{"compound": "freestanding (001)-oriented film of θ-phase Al2O3 (C2/m, 5 cation layers thick)", "system": "indexed on a 11.8 × 2.9 × 5.6 Å cell, bare", "method": "r2SCAN+rVV10", "remark": "not checked against measurements", "surface stress along the 2.90 Å cell edge (tensile positive) [N/m]": -3.28, "surface stress σ_s perpendicular to the 2.90 Å cell vector (negative if compressive) [N/m]": 3.10}